formula, space group, functional, volume-normalised absorption cross-section of a small spherical particle in water over 400–700 nm [μm²/μm³], volume-normalised absorption cross-section of a small spherical particle in water over 700–1350 nm [μm²/μm³]
orthorhombic MgLiGe, No. 59, DFT (r2SCAN), 9.5, 3.0
tetragonal Sn₂AgCuLa, No. 119, DFT (r2SCAN), 16, 6.5
Ca2YAl, P4mm, DFT (r2SCAN), 35, 6.0
orthorhombic Sn₇Ru₂Sr₃, No. 65, DFT (r2SCAN), 18, 7.2